Simulation summary

* 4H-SiC in P63mc, interstitial Ru: HSE06 hybrid DFT (remark: a lower state may be missing; a further charge may be stable; this method missed its lab check) highest thermodynamically stable charge state 2 e, minimum stable charge state -2 e